compound & space group & method & result \\
\hline
Sc$_2$Pd$_2$Ga$_3$Ge & Cm & DFT-r2SCAN & 4p orbital population per Ga atom (occupied states) 2.4; occupied Ga 4p band center relative to the Fermi level -3.43 eV; 4s orbital population per Ge atom (occupied states) 1.3; occupied Ge 4s band center relative to the Fermi level -9.31 eV; 4p orbital population per Ge atom (occupied states) 3.0; occupied Ge 4p band center relative to the Fermi level -3.70 eV \\
KLaMnTe$_3$ & Cmcm & r2SCAN+rVV10 & magnetic moment per atom 0.0 μB/atom \\
K$_2$Na$_2$Eu$_4$Nb$_2$O$_{13}$ & C2/c & DFT-r2SCAN & electron effective mass along the c axis 35 m_0 \\
CaAuZn$_3$ & I4mm & DFT-r2SCAN & shortest Zn–Zn bond length 2.54 Å; NN Au–Zn separation 2.55 Å; NN Ca–Au separation 3.14 Å \\
NaInGe2Cl8 & P-1 & r2SCAN+rVV10 & effective mass of electrons 2.50 m_0 \\
Sc$_2$FePt & P4/mmm & DFT-r2SCAN & ε$_2$^inter(3 eV) 9.2; ε$_2$^inter(5 eV) 10 \\
NbNiCu & Imm2 & DFT-r2SCAN & plasma frequency ω$_p$ 5.26 eV; Fermi velocity v$_F$ (rms) 5.11 ×10⁵ m/s; product of resistivity and mean free path 9.87 ×10⁻¹⁶ Ω m²; min. plasma freq. 3.76 eV; maximum plasma energy ħω_p 6.95 eV; resistivity scaling figure of merit ρλ for the best axis 6.31 ×10⁻¹⁶ Ω m² \\
Cu4Zn5Si & C2/m & DFT-r2SCAN & real relative permittivity (n² − k²) at 633 nm -14; imaginary part of the relative permittivity at 633 nm 19 \\
La$_4$TcCl$_5$ & C2/m & r2SCAN+rVV10 & μ$_{0M}$ 0.010 T; Fermi-level spin polarization -11 % \\
SrPd3Bi3 & P63/m & r2SCAN+rVV10 & hyperbolic spectral bandwidth Δ(ħω) 0.00 eV; interband ε$_2$ averaged over 800–2500 nm 37 \\
Hf4ZrN6 & Cmcm & DFT-r2SCAN & Hf 5d projected DOS at the Fermi level (states/eV per Hf atom) 0.41; Zr 4d projected DOS at the Fermi level (states/eV per Zr atom) 0.32; N 2p projected DOS at the Fermi level (states/eV per N atom) 0.082 \\
Ba$_2$SiS & Cmcm & r2SCAN+rVV10 & Ba 5d projected DOS at the Fermi level (states/eV per Ba atom) 0.34; Si 3p projected DOS at the Fermi level (states/eV per Si atom) 0.11; S 3p projected DOS at the Fermi level (states/eV per S atom) 0.014 \\